formula, system, method, remark, "O 1s binding energy shift without final-state effects, relative to the O average in the defect-free film [eV]", "ΔEB(O 1s, initial state) with respect to the same site in the defect-free cell [eV]"
a-InGaZnO4, "O atom (bonded to 2 In, 1 Ga and 1 Zn; 3.03 Å from the defect) at interstitial H (charge -1; as a hydroxyl; nearest metals Zn at 2.4 Å, Zn at 2.5 Å, Zn at 2.6 Å, In at 2.6 Å and Ga at 2.8 Å)", r2SCAN meta-GGA, "not checked against measurements; a learned potential made the glass; it may ionize in a larger cell; metals trap two of the electrons, and in HSE06 such forms are almost never as stable as charge +1; without the cell's charged background, about 0.2 eV higher per unit of positive charge; with the core hole its sign may differ", -0.04, -0.06